| Formula | Space group | System | Method | r_min(Li–N), charge state q = +1 [Å] | r_min(Li–N), charge state q = 0 [Å] |
|---|---|---|---|---|---|
| ScAl7N8 | Cm | interstitial Li, an ordered alloy | DD-RSH-CAM | 1.88 | 1.82 |